DFT results

KLaO2 (P63/mmc), on the lattice of KYO2 by rev-vdW-DF2 -> computed smallest direct gap 3.370 eV
C4H6O2 (P21/c) by DD-RSH-CAM -> computed smallest direct gap 7.138 eV
C10H10Br6IN2P (C2/m), at 2 GPa by GW (G0W0@r²SCAN) -> computed smallest direct gap 2.483 eV
potassium sodium strontium chloride KNaSr2Cl6 (R3), (10-10)-plane biaxial strain: -2.4% by GGA-PBEsol -> computed smallest direct gap 5.240 eV
Zr2Pd2InBi (I-42d) by GGA-PBEsol -> computed smallest direct gap 0.433 eV
C20H13Br2P (P-1) by DFT-LDA -> computed smallest direct gap 2.950 eV
Ta3SBr7 (Cm), [010] axis strained by +3%, remaining dimensions unchanged by r²SCAN+D3(BJ) -> computed smallest direct gap 1.000 eV
Bi2Te3O10 (C2/c), -0.75% biaxial strain in the (001) plane by revTPSS -> computed smallest direct gap 2.844 eV